According to PBE, B2 In2 N3 P1 [Cm, monoclinic] has a lattice parameter along the a axis of 12.06 Å, a lattice constant b of 3.305 Å, a c lattice constant of 5.534 Å, a density ρ of 5.406 g/cm3, a mean nearest-neighbor separation of 1.748 Å and a lattice angle β of the conventional cell of 115.5 degrees.